First-principles data

Si–Si oxidation reaction between the HO₂⁻ anion and the SiH₂(SiH₃)–SiH₃ molecular cluster model of silicon in water, 1 additional explicit water molecule(s), etchant 1 mol/L, stepwise oxidation | ωB97M-V/C-PCM//B3LYP-D4 (remark: this method missed its lab check; the change with temperature is unreliable; with so few waters the barrier may be far off) | log10 of the reaction rate per bond in 1/s from the Eyring equation at 80 °C with 1 M etchant 8.8
α-cristobalite SiO2(101) with 4.9 single silanols per nm², reaction O-Sn(NMe2)3* + H2S → O-Sn(NMe2)2(SH)* + HNMe2 (co-reactant's ligand exchange; following O-H* + Sn(NMe2)4 → O-Sn(NMe2)3* + HNMe2; the grafted Sn is bonded to one O of the surface), 1.63 nm² cell | transition-state theory on HSE06-D3(BJ)//r2SCAN+rVV10 (remark: r2SCAN+rVV10 missed its lab check on barriers) | log10 of the reaction rate per free site (s⁻¹) from the gas phase at 1 Torr and 100 °C 5.0 | log10 of the reaction rate per free site (s⁻¹) from the gas phase at 1 Torr and 200 °C 4.2 | log10 of the reaction rate per free site (s⁻¹) from the gas phase at 1 Torr and 300 °C 3.7 | log10 of the reaction rate per free site (s⁻¹) from the gas phase at 1 Torr and 400 °C 3.4 | log10 of k in s⁻¹ for the step from an intermediate over the barrier at 100 °C 10.5 | log10 of k in s⁻¹ for the step from an intermediate over the barrier at 200 °C 10.9
interstitial In near the interface of amorphous Al2O3 on amorphous InGa3Zn2O8, 1.7 Å into the amorphous InGa3Zn2O8 from interface 1, bonded to 5 O at charge +3, bonded to 3 O + 1 Zn at charge +1 | TASK (remark: one site in one model; shallow levels aren't counted; includes a wider rearrangement of the stack) | equilibrium trap charge state with EF at Ev of a-InGa₃Zn₂O₈ 3 e | defect charge state with the Fermi level at the conduction band edge of amorphous InGa₃Zn₂O₈ 1 e
Sn solute at the Σ7(321)[1̄11] STGB of fcc Ir, 0.83 nm² per solute atom | r2SCAN (remark: only its sign was checked against measurements) | Rice-Wang change in work of separation per solute atom, solute at its most stable site on either fracture surface (negative if embrittling) -2.45 eV | segregation-induced change in ideal work of fracture per unit area, solute at its most stable site on either fracture surface -0.47 J m-2
gaseous Mg(OEt)2, name: diethoxomagnesium | binary-encounter-Bethe (BEB) theory on G0W0 levels//ωB97X-D3(BJ) (remark: not checked against measurements) | kiz (Maxwellian, Te = 2 eV) 4.7e-16 m³/s | kiz (Maxwellian, Te = 3 eV) 3.8e-15 m³/s | kiz (Maxwellian, Te = 5 eV) 2.4e-14 m³/s | kiz (Maxwellian, Te = 10 eV) 1.3e-13 m³/s
wurtzite GaN, (V_Ga + Be_Ga) complex, spin magnetic moments of 2 and 1 μB in charge states -2 and -3, respectively | HISS (remark: the pair isn't bound at some charges; such values missed their lab check) | E_rel (q = -2, from the q = -3 geometry) 0.70 eV | electron–phonon coupling strength (Huang–Rhys factor) in charge state -2, from the geometry of charge state -3 16 | effective phonon frequency ħΩ for charge state -2 in the -2/-3 configuration coordinate diagram 39 meV | E_rel (q = -3, from the q = -2 geometry) 0.74 eV | electron–phonon coupling strength (Huang–Rhys factor) in charge state -3, from the geometry of charge state -2 16 | effective phonon frequency ħΩ for charge state -3 in the -2/-3 configuration coordinate diagram 42 meV
interstitial C near the interface of SiO2 on the polar faces of 4H-SiC (model 3), 4.8 Å into the amorphous SiO2 from interface 1, the Si face, (0001), of 4H-SiC against SiO2, bonded to 1 O + 1 Si at charge +2, bonded to 1 O + 2 Si at charge -2 | HSE06 (remark: one site in one model; includes a wider rearrangement of the stack; the defect moves or rebonds away from this site; its depth differs with its charge; this method missed its lab check) | U_eff = E(q+1) + E(q−1) − 2E(q) at q = +1 -0.94 eV | U_eff = E(q+1) + E(q−1) − 2E(q) at q = 0 3.50 eV
amorphous In-Ga-Zn oxide (In:Ga:Zn = 3:2:1), O atom (bonded to 3 In and 1 Ga; to 3 In without the defect; 3.51 Å from the defect) at an O vacancy (charge 0; the missing O was bonded to 1 In, 1 Ga and 2 Zn; nearest metals Ga at 1.7 Å, Zn at 2.0 Å, In at 2.4 Å, Zn at 2.5 Å and Ga at 3.2 Å) | r2SCAN (remark: such values missed their lab check; a learned potential made the glass) | ¹⁷O NMR quadrupolar coupling parameter C_Q -2.06 MHz | ηQ 0.41
c-Si, (Ge_Si + Au_Si) complex, charge 0, spin 3/2, about C3v symmetry, nucleus: Au with 3 Si at 2.42 Å and 1 Ge at 2.52 Å, part of the defect and with the most spin | PBEsol on HSE06 geometries (remark: transition-metal guests' couplings missed their lab check; the ground state is unsure; the orbital term is left out, and may be large) | isotropic HFCC of gold-197 -15.1 MHz | axial hyperfine constant b of the ¹⁹⁷Au nucleus (where A∥ = a + 2b) -0.56 MHz
pristine Mo(110) surface, reaction Ti(NMe2)3* → Ti(NMe2)2* + NMe2* (further dissociation; following Ti(NMe2)4 → Ti(NMe2)3* + NMe2*; the grafted Ti is bonded to four Mo of the surface), A = 1.12 nm² per surface cell | RPBE//r2SCAN+rVV10 (remark: not checked against measurements) | barrier height 0.75 eV | energy barrier of the reverse step 0.35 eV
monoclinic ZrO₂, point defect Pt_Zr, total magnetic moment 1 μB for q = -3 and 0 μB for q = -4, metastable configuration at q = -3 | DD-r2SCAN (remark: it has rearranged away from the named sites; one charge is never the lowest (negative U)) | mass-weighted displacement ΔQ between charge states -3 and -4 4.93 amu^½ Å | maximum atomic displacement between charge states -3 and -4 0.33 Å
the gas-phase reaction Hf(MeCp)2(CH3)2 + cyclo[NHSiH2NHSiH2] → Hf(NHSiH2NHSiH2(cyclo[C(CH3)CHCHCHCH]))(MeCp)(CH3)2, second reactant: a molecular model of a silazane ring of two Si; surface modeled: silicon nitride | ωB97X-D3(BJ) (remark: the new group bends back onto the metal, which a surface may not allow; a structure keeps a stray imaginary mode) | ΔrS(298 K, 1 bar) -161.5 J/(mol K) | change in zero-point energy on reaction 3.4 kJ/mol
ZrHfO₄ (Pc, No. 7), (Ta_Hf + Al_Hf) complex, ordered phase of the alloy, minimum-energy defect configuration at each q | r2SCAN (remark: not checked against measurements) | (1-/0) level relative to the valence band maximum 4.22 eV | shift per unit pressure of the (0/-1) defect level measured from the valence band edge, ET − EV 15 meV/GPa | d(EC − ET)/dp, 0/-1 level -2 meV/GPa
clean anatase TiO₂ (001) slab, etch step *Ti + *OH + HBr(g) → *Ti-Br + H2O(g) (HBr turning OH into H2O; once the site has reacted with 1 HBr), surface area of 1.28 nm² per cell | ωB97M-V//r2SCAN+rVV10 (remark: not checked against measurements; a barrierless path may exist; a higher saddle may lie on the way; no saddle was found; the surface is metastable, as it has a lower form) | activation barrier relative to the initial state 1.05 eV
a-In₂O₃, reaction In-O + NH3 → In-NH2 + H-O of one molecule with one In-O bond, at one 2.15 Å bond picked for a low product, with the attacked In bonded to 6 O, and the leaving O to 4 In at angles of 95°, 103° and 124° to the bond, before the molecule comes | r2SCAN+rVV10 (remark: a learned potential made the glass) | partial charge of the attacked indium from Bader analysis 1.93 e | AIM charge on the departing oxygen atom -1.26 e
sinoite (Si₂N₂O), (F_O + B_Si) complex, charge -1, spin 1/2, about C1 symmetry, nucleus: N with 3 Si at 1.70 to 1.80 Å, 1.8 Å from the atom with the most spin | HSE06 (remark: this charge is never the stable one) | principal component of A(¹⁴N) with the smallest absolute value 5.40 MHz | principal component of A(¹⁴N) with the second-largest magnitude 5.48 MHz | principal ¹⁴N hyperfine coupling constant of largest magnitude 7.62 MHz | core contribution to A_iso(¹⁴N) -0.40 MHz
Ti (P6₃/mmc, No. 194), tin on the titanium site at the prism-plane a-type edge dislocation, b = 1/3⟨11-20⟩, line direction [0001], slip plane (11̄00), one defect per 9.2 Å of dislocation line | PBEsol (remark: the same calculation in r2SCAN missed its lab check in other metals) | defect–dislocation interaction energy, with attraction counted as positive 0.34 eV
Pd₂Si (P6̄2m, No. 189), free-standing (0001) slab, 1.25 nm thick,, 7-atomic-layer slab, Pd/Si-terminated on both sides with an as-cut spacing of 1.75 Å to the next Pd/Si layer, transport along [112̄0] at 300 K | r2SCAN (remark: not checked against measurements) | ballistic conductance normalised to width 4.05 G₀/nm | G_ballistic/A 0.252 ×10¹⁵ S/m² | (G_bal/A)/(G_bal/A)_bulk 0.704 | electrical conductivity normalized to the bulk value for the same constant relaxation time 0.827
Zn₃MgSe₄ (P4̄3m, No. 215), point defect As_Se, chemically ordered alloy | DD-RSH-CAM (remark: this method missed its lab check) | (0/1+) level relative to the valence band maximum 0.73 eV | (0/1+) level's depth below the conduction band minimum 2.64 eV | (1-/0) level relative to the valence band maximum 1.31 eV | (1-/0) level's depth below the conduction band minimum 2.06 eV
amorphous InGa₃Zn₂O₈ capped with amorphous HfO₂, O atom (bonded to 1 Si at 1.62 Å, 1 Ga at 2.16 Å and 1 In at 2.18 Å; bonded to the added Si; 2.5 Å into the amorphous InGa3Zn2O8 from the interface) at Si on Ga's site with added H (charge +2; 1.8 Å into the amorphous InGa3Zn2O8 from the interface) in a stack | r2SCAN ΔSCF on HSE06 geometries (remark: atoms' shifts narrowly missed their lab check; one small model of the interface; includes a wider rearrangement of the stack) | ΔBE(O 1s) vs. the interior mean of defect-free amorphous InGa₃Zn₂O₈ 0.71 eV
hydrogenated amorphous silicon carbide (SiC:H) with 42% H (modelled as Si40C44H60), reaction Si-CH3 + CH3OH → Si-OCH3 + CH4 of one molecule with one Si-CH3 bond, at one 1.89 Å bond picked as typical, with the attacked Si bonded to 4 C, and the leaving C to 3 H and 1 Si at angles of 111°, 111° and 112° to the bond, before the molecule comes | r2SCAN+rVV10 (remark: the glass is a bond-switching model) | partial charge of the attacked silicon from Bader analysis 2.72 e | AIM charge on the departing carbon atom -0.70 e
aqueous Si(OH)3-OSi(NH2)3, before any attack on the bond shown by the dash | B3LYP-D4/C-PCM | Si(central)–O(leaving) bond length 1.632 Å
Si–H bond cleavage in SiH(OH)₂-H by HF in aqueous solution, 3 additional explicit water molecules, 1 M etchant, associative mechanism | DLPNO-CCSD(T)/CBS//B3LYP-D4 plus ωB97M-V/SMD solvation (remark: this method missed its lab check; the change with temperature is unreliable) | log10 of the reaction rate per bond in 1/s from the Eyring equation at 80 °C with 1 M etchant 0.7
MgO (Fm-3m), N on O's site, net spin 1 μB at charge +4 and 0 μB at charge +3 | DD-r2SCAN (remark: it has rearranged away from the named sites; an unsure charge correction; such values missed their lab check) | E_rel (q = +4, from the q = +3 geometry) 1.75 eV | electron–phonon coupling strength (Huang–Rhys factor) in charge state +4, from the geometry of charge state +3 23 | effective phonon frequency ħΩ for charge state +4 in the +4/+3 configuration coordinate diagram 73 meV | E_rel (q = +3, from the q = +4 geometry) 1.78 eV | electron–phonon coupling strength (Huang–Rhys factor) in charge state +3, from the geometry of charge state +4 26 | effective phonon frequency ħΩ for charge state +3 in the +4/+3 configuration coordinate diagram 65 meV
amorphous GaZnO_x (Ga/Zn = 2/1), Ga atom (bonded to 4 O at 1.85 to 1.91 Å), pristine, quenched model 7 | HSE06 on r2SCAN geometries (remark: such values missed their lab check; a learned potential made the glass) | C_Q(⁷¹Ga) -13.8 MHz
1L MoS₂ with 2.9 F_S substitutions per nm², recoil ejection of Mo from the surface, Mo launched straight out along the surface normal, 3×Mo-S + 3×Mo-F bonds, 1.51 Å under the highest atom, A = 1.40 nm², T = 0 K | HSE06 on r2SCAN geometries (remark: not checked against measurements) | unrelaxed removal energy of neutral Mo (all atoms fixed) 8.96 eV
4H-SiC, F in an interstitial position paired with substitutional vanadium on the Si site, 4H polytype, charge -1, spin 1/2, on the hexagonal site of Si, about Cs symmetry, nucleus: F with 2 Si at 1.87 to 1.88 Å and 1 V at 1.89 Å, part of the defect, 1.89 Å from the atom with the most spin | r2SCAN on HSE06 geometries (remark: in a test radical the isotropic part was over 25% off the all-electron value) | a_iso(¹⁹F) 3.03 MHz | ¹⁹F axial hyperfine parameter (A∥ − a_iso)/2 6.97 MHz
pre-reactive complex for gas-phase ligand exchange between HfHF₃ and BH₃ to form HfH₂F₂ and BH₂F, multiplicity: singlet | PW6B95-D3(BJ)//ωB97X-D3(BJ) (remark: not checked against measurements) | ΔH(298 K) relative to separated reactants -207.2 kJ/mol
w-AlN, (S_N + S_N) complex, charge -1, spin 1/2, about Cs symmetry, nucleus: N with 4 Al at 1.83 to 1.89 Å, 1.89 Å from the atom with the most spin, mean of 2 alike | HSE06 | p-orbital spin population in the atom's PAW sphere 0.025 electrons
initially clean Al(110) with 8.9 F atoms added per nm², recoil ejection of AlF from the surface, kick along the outward normal to the group AlF as a whole, which has 4 Al-F and 1 Al-Al bonds to the surface and whose Al lies 1.43 Å below the highest atom, 0.90 nm² cell at 0 K, one trajectory after a recoil of 11.63 eV | r2SCAN molecular dynamics | maximum magnitude of the restoring force acting on the outgoing AlF 5.65 eV/Å | vertical displacement of AlF at maximum force 0.86 Å | angle of departure from the surface normal as the recoiling AlF comes clear 82 deg | lateral KE of the ejected AlF as it comes clear 0.99 eV | E_kin (rot. + vib.) of the outgoing AlF as it escapes the surface 0.05 eV | substrate kinetic energy as AlF escapes from the surface 2.35 eV
amorphous InGaO_x (In/Ga = 1/5), O atom (bonded to 3 Ga at 1.83 to 1.91 Å) (the lower in coupling of 2 such), pristine, quenched model 7 | HSE06 on r2SCAN geometries (remark: such values missed their lab check; a learned potential made the glass) | ¹⁷O NMR quadrupolar coupling parameter C_Q 4.83 MHz
amorphous GaZnO_x (Ga/Zn = 1/2), O atom (bonded to 1 Ga and 2 Zn; 3.72 Å from the defect) at interstitial H (charge -1; as a hydroxyl; nearest metals Zn at 2.4 Å, Zn at 2.4 Å, Zn at 2.7 Å, Zn at 2.9 Å and Ga at 3.3 Å) | r2SCAN (remark: not checked against measurements; a learned potential made the glass; metals trap two of the electrons, and in HSE06 such forms are almost never as stable as charge +1; includes a lasting rearrangement of the glass; without the cell's charged background, about 0.2 eV higher per unit of positive charge; with the core hole its sign may differ) | initial-state ΔBE(O 1s) vs. the O mean in the defect-free film -0.40 eV | initial-state O 1s core-level binding energy shift relative to the same atom in the defect-free structure -0.20 eV